Simulation summary

oxygen on a monolayer of Fe on Co on Fe(110) at -1.3% strain was studied in the mean of r²SCAN and BEEF-vdW, where its oxygen adsorption energy (θ = 1/4 ML) equals -3.27 eV and its surface–subsurface layer swap energy with adsorbed O equals 0.26 eV/atom.

Within the mean of r²SCAN and BEEF-vdW, an O adlayer on a monolayer Rh film atop Ir on Ag(111) under an imposed strain of +2% is found to have an oxygen adsorption energy (θ = 1/4 ML) of -2.49 eV, an oxygen adsorption energy for the coverage step from 1/4 to 1/2 ML of -1.97 eV, a differential O adsorption energy from 1/2 to 1 ML of -1.57 eV, an adsorbate-induced work function change at 1/4 ML of 0.31 eV, a surface-normal vibrational wavenumber of O at 1/4 ML of 368 1/cm and a surface–subsurface layer swap energy with adsorbed O of -0.15 eV/atom.